Crystal & Space group & System & Method & Remark & Result \\
\hline
Mg2CdZnO4 & P4/mmm & - & AM05 & without LO-TO splitting & highest zone-center phonon frequency 549 cm⁻¹ \\
FeNi$_{5}$ & P-3m1 & at 8 GPa & WC & - & net magnetic moment 0.95 μB per atom \\